DFT results

Q: What does r2SCAN meta-GGA give for the (311) facet of cubic CeNi$_{2}$ (#227) (no spin)?
A: The E$_{vac}$ − E$_{F}$ is 3.0 eV.

Q: What does r2SCAN+rVV10 give for the (201) facet of monoclinic As$_{2}$BaSb (#12)?
A: The E$_{vac}$ − E$_{F}$ is 3.9 eV.

Task: estimate the r2SCAN meta-GGA result for the (310) facet of cubic AlBMn$_{3}$ (#221).
Answer: E$_{vac}$ − E$_{F}$ 4.3 eV

Task: estimate the r2SCAN meta-GGA result for the (201) facet of tetragonal Mn$_{4}$Si$_{2}$Zr (#136).
Answer: E$_{vac}$ − E$_{F}$ 4.2 eV